Computed values

SiF* + H* → HF* + Si* on the mixed cobalt–silicon-terminated (100) surface of CoSi was studied in RPBE//rev-vdW-DF2 (remark: not checked against measurements), where its reaction energy E_rxn, non-interacting separate adsorbates equals 1.08 eV. The reaction Ru(CO)3(tmm·H)* + H2 → Ru(CO)2(tmm·H)(H2)* + CO on β-Si3N4(0001) with 6.0 OH and 6.0 NH per nm², carrying the product of O-H* + Ru(tmm)(CO)3 → O-Ru(CO)3(tmm·H)* (1.50 nm² cell) was studied in r²SCAN+rVV10 (remark: not checked against measurements; the slab has a lower form), where its reaction energy from the separated reactants to the adsorbed products equals 0.71 eV, its ΔE_rxn (separated reactants → separated products) equals 0.87 eV and its gaseous product desorption energy equals 0.16 eV.